Simulation summary

r2SCAN+rVV10 run on C10H14O3S2 in P2_1 finished: H–O nearest-neighbor distance = 0.98 Å, C–H nearest-neighbor distance = 1.08 Å, distance between nearest carbon atoms = 1.34 Å, O–S nearest-neighbor distance = 1.52 Å, C–S nearest-neighbor distance = 1.80 Å
r2SCAN run on ScPd3Cs2F12 in R-3m finished: Sc–F nearest-neighbor distance = 2.01 Å, Pd–F nearest-neighbor distance = 2.08 Å, Cs–F nearest-neighbor distance = 3.23 Å